Simulation summary

Formula	Case	Theory	Remark	Solution energy per atom at the most stable site relative to F2 gas [eV]
an extra F atom in amorphous Ta75Si25	in one cell, at the most stable site, with nearby atoms Ta 2.06, Ta 2.18, Ta 2.21, Ta 2.25 Å away, without zero-point energy	PBEsol on rescaled r2SCAN geometries	not checked against measurements; a most stable site has a host atom moved to another place, and a lower one may have been missed; a learned potential made the glass	-2.40